DFT results

Task: estimate the HSE06 hybrid DFT result for Mg2MnWO6 [R3].
Answer: largest atomic moment 4.11 μB, magnetisation 0.00 T and lead of parallel spins over the best other order -6 meV per magnetic atom

Task: estimate the r2SCAN meta-GGA result for NaFe4B4 [P42/n].
Answer: largest atomic moment 1.86 μB, magnetisation 0.00 T, size of the spin polarisation at Fermi level 0.00 % and lead of parallel spins over the best other order -17 meV per magnetic atom

Task: estimate the r2SCAN+U result for YCrO3 [Pnma].
Answer: largest atomic moment 2.38 μB, magnetisation 0.00 T and lead of parallel spins over the best other order -25 meV per magnetic atom
In the lab, it shows an ordered moment of 2.96 μB (for Cr, 4.2 K).

Q: What does r2SCAN meta-GGA give for Ag3F5 [P21/m]?
A: The largest atomic moment is 0.40 μB, the magnetisation is 0.00 T and the lead of parallel spins over the best other order is -35 meV per magnetic atom.

Task: estimate the r2SCAN meta-GGA result for Y2CoRu3 [R-3m].
Answer: largest atomic moment 1.60 μB, magnetisation 0.09 T, size of the spin polarisation at Fermi level 29 % and lead of parallel spins over the best other order 29 meV per magnetic atom

Q: What does r2SCAN+U give for BiMn2O2(PO4) [Pnma]?
A: The largest atomic moment is 4.18 μB, the magnetisation is 0.00 T and the lead of parallel spins over the best other order is -14 meV per magnetic atom.

Q: What does r2SCAN+U give for 9R-BaMnO3?
A: The largest atomic moment is 2.57 μB, the magnetisation is 0.00 T and the lead of parallel spins over the best other order is -64 meV per magnetic atom.
Experiment gives BaMnO3 (hexagonal, P63/mmc) an ordered moment of 3 μB (for Mn, 1.8 K).

Task: estimate the r2SCAN+U result for YCoW2O8 [P-1] (remark: the magnetic order is undecided).
Answer: largest atomic moment 2.58 μB, magnetisation 0.17 T and lead of parallel spins over the best other order -1 meV per magnetic atom